Within PBEsol, Bi2ZnF8 (No. 12) is found to have an atomic volume of 14 Å³/atom.
CoIr2Ru (No. 123) was studied in optPBE-vdW, where its DOS within ~0.2 eV of E_F equals 1.154 states/eV per atom, its mean magnitude of the group velocity on the Fermi surface equals 4.380 10⁵ m/s, its DOS spin polarization near E_F equals -4.97 % and its maximum local spin moment equals 1.087 Bohr magnetons.